Calculated properties

r2SCAN+rVV10 run on Zn3BeO4 (zinc beryllium oxide) (space group Pmn21, #31) finished: average volume per atom = 10.2 Å³ per atom
r2SCAN run on Th3Pt3Sb4 (thorium platinum antimonide) (space group I-43d, #220) finished: average volume per atom = 24.5 Å³ per atom
r2SCAN run on Hf3Zr9O4 (space group R32) finished: average volume per atom = 17.7 Å³ per atom
optB88-vdW run on AgHLiO4V (space group P21, #4) finished: average volume per atom = 12.6 Å³ per atom